DFT results

PW91 gives NiCoIn (P63/mmc) (at 16 GPa) a density of states within about 0.2 eV of the Fermi level of 1.027 states/eV per atom and a spin polarisation near the Fermi level of -19.30 %.